Computed values

HfLi2Rb2Se4 (space group C2/m, No. 12) by r2SCAN+rVV10 => mean Rb Bader volume 27.6 Å3, mean Li Bader volume 3.5 Å3, mean Hf Bader volume 13.7 Å3, mean Se Bader volume 37.5 Å3
Y3Ir2Au (space group P4/mmm) by r²SCAN => mean Y Bader volume 14.3 Å3, mean Ir Bader volume 27.3 Å3, mean Au Bader volume 28.4 Å3
TaSc3N4 (space group Cmmm, No. 65) by r²SCAN => mean Sc Bader volume 8.7 Å3, mean Ta Bader volume 10.9 Å3, mean N Bader volume 12.8 Å3
GaScNa2Cs4F12 (space group R-3m, No. 166) by r²SCAN => mean Cs Bader volume 33.3 Å3, mean Na Bader volume 7.9 Å3, mean Sc Bader volume 8.1 Å3, mean Ga Bader volume 6.5 Å3, mean F Bader volume 15.5 Å3
AlGaPt2Fe2Ti2 (space group P-4m2, No. 115) by r²SCAN => mean Ti Bader volume 9.2 Å3, mean Fe Bader volume 13.8 Å3, mean Pt Bader volume 23.3 Å3, mean Ga Bader volume 12.6 Å3, mean Al Bader volume 6.2 Å3
Ni3O4 (space group C2/m, No. 12) by r2SCAN+U => mean Ni Bader volume 7.9 Å3, mean O Bader volume 11.3 Å3
Ni2AgSe3 (space group P-3m1, No. 164) by r²SCAN => mean Ag Bader volume 19.9 Å3, mean Ni Bader volume 11.3 Å3, mean Se Bader volume 22.6 Å3
Rh4Pd3BaO12 (space group Im-3, No. 204) by r²SCAN => mean Ba Bader volume 18.3 Å3, mean Pd Bader volume 13.2 Å3, mean Rh Bader volume 11.0 Å3, mean O Bader volume 9.8 Å3
Mg5O9H8 (space group P-3m1, No. 164) by r2SCAN+rVV10 => mean Mg Bader volume 4.6 Å3, mean O Bader volume 15.2 Å3, mean H Bader volume 2.1 Å3
Al2Nb5C3 (space group R-3m, No. 166) by r²SCAN => mean Nb Bader volume 13.9 Å3, mean Al Bader volume 17.9 Å3, mean C Bader volume 11.1 Å3
Rh5RuTa4 (space group P-1, No. 2) by r²SCAN => mean Ta Bader volume 13.2 Å3, mean Ru Bader volume 16.8 Å3, mean Rh Bader volume 16.8 Å3
Rh4Cu15Au (space group P4/mmm) by r²SCAN => mean Rh Bader volume 15.6 Å3, mean Cu Bader volume 11.1 Å3, mean Au Bader volume 17.8 Å3
Ga2Co3Mo (space group P4/mmm, No. 123) by r²SCAN => mean Mo Bader volume 14.2 Å3, mean Co Bader volume 12.0 Å3, mean Ga Bader volume 11.6 Å3
BiInAg6 (space group Pmm2, No. 25) by r²SCAN => mean Ag Bader volume 18.7 Å3, mean In Bader volume 19.3 Å3, mean Bi Bader volume 24.3 Å3
MgAg3Au2 (space group R32) by r²SCAN => mean Mg Bader volume 5.9 Å3, mean Ag Bader volume 18.0 Å3, mean Au Bader volume 22.2 Å3
MoTiSi (space group Pnma, No. 62) by r²SCAN => mean Ti Bader volume 10.6 Å3, mean Mo Bader volume 17.2 Å3, mean Si Bader volume 17.6 Å3
RhNb6Ti2 (space group C2/m, No. 12) by r²SCAN => mean Ti Bader volume 11.7 Å3, mean Nb Bader volume 18.2 Å3, mean Rh Bader volume 22.1 Å3
ZrGeAs (space group Pnma) by r²SCAN => mean Zr Bader volume 14.2 Å3, mean Ge Bader volume 19.2 Å3, mean As Bader volume 23.7 Å3
Fe4VSc (space group F-43m, No. 216) by r²SCAN => mean Sc Bader volume 10.5 Å3, mean V Bader volume 13.2 Å3, mean Fe Bader volume 14.7 Å3
TbTl2KCl6 (space group P21/c, No. 14) by r2SCAN+rVV10 => mean K Bader volume 20.6 Å3, mean Tl Bader volume 31.8 Å3, mean Tb Bader volume 15.4 Å3, mean Cl Bader volume 33.8 Å3
Nb2TaTi4Hf2 (space group P-1, No. 2) by r²SCAN => mean Hf Bader volume 18.8 Å3, mean Ti Bader volume 13.8 Å3, mean Ta Bader volume 26.2 Å3, mean Nb Bader volume 25.0 Å3
Pu2C3-type Yb2C3 by r²SCAN => mean Yb Bader volume 14.4 Å3, mean C Bader volume 13.0 Å3
Tl2GeBr4 (space group C2/m) by r2SCAN+rVV10 => mean Tl Bader volume 30.4 Å3, mean Ge Bader volume 17.5 Å3, mean Br Bader volume 34.4 Å3
C5H3ClN6Pd (space group C2/c, No. 15) by r2SCAN+rVV10 => mean Pd Bader volume 19.1 Å3, mean C Bader volume 8.5 Å3, mean N Bader volume 12.1 Å3, mean H Bader volume 5.8 Å3, mean Cl Bader volume 30.6 Å3